YSc3Ag4 [Im-3m] by revTPSS => near-Fermi-level density of states (DOS, window half-width ≈ 0.4 eV) 0.936 states/eV per atom
CaGa2TiO6 [R3] by DFT-PBEsol => shear modulus (VRH average) 65.74 GPa, aggregate Young's modulus Y (VRH) 175.2 GPa, elastic constant C11 305.5 GPa, elastic constant C12 165.9 GPa, elastic constant C13 100.4 GPa
SnGe2Te6 [C2/c] by WC => theoretical minimum vertical band gap 0.635 eV
B2 ScCu by PET-OMAD-S (machine-learned potential) => longitudinal sound velocity v_l (polycrystalline) 5.152 km s⁻¹, v_t (polycrystal) 2.734 km s⁻¹, Debye characteristic temperature from elastic data 357.1 K